Calculated properties

With HSE06, we obtain for a regular Si-Si bond with added H and F near the interface of SiO2 on Si(001) (model 3) (1.6 Å into the Si from interface 1) (remark: one site in one model; the passivant doesn't stay bonded at the defect; the defect moves or rebonds away from this site; not checked against measurements) a binding energy (positive if bound) relative to free H and F atoms, charge +2 before and after of 6.84 eV.

With HISS, we obtain for an O vacancy with added H and F near the interface of SiO2 on the polar faces of 4H-SiC (depth 0.9 Å from interface 1 into amorphous SiO₂, 4H-SiC Si face (0001)) (remark: one site in one model; its depth differs with its charge; not checked against measurements) a binding energy (positive if bound) relative to free H and F atoms, charge 0 before and after of 7.07 eV, a binding energy (positive if bound) relative to a free H atom and a free F atom (Fermi level at mid-gap of 4H-SiC) of 7.07 eV and a binding energy (positive if bound) relative to a free H atom and a free F atom (Fermi level at the CBM of 4H-SiC) of 7.07 eV.

With HSE06, we obtain for an O vacancy with added H and F near the interface of orthorhombic Hf0.5Zr0.5O2(100) on amorphous SiO2 (orthorhombic Hf₀.₅Zr₀.₅O₂ side, distance to interface 1 = 0.7 Å) (remark: one site in one model; its depth differs with its charge; not checked against measurements) a binding energy (positive if bound) relative to free H and F atoms, charge 0 before and after of 8.89 eV.

Calculations on an O vacancy with added H and F near the a-HfO₂/a-SiO₂ interface (d_int = 0.3 Å (in a-HfO₂, from interface #1)) with r2SCAN (remark: one site in one model; not checked against measurements) yield a binding energy (positive if bound) relative to free H and F atoms, charge +1 before and after of 7.19 eV, a binding energy (positive if bound) relative to free H and F atoms, charge 0 before and after of 8.48 eV and a dissociation energy into a free H atom plus a free F atom, Fermi level at the CBM of amorphous HfO₂ of 9.46 eV.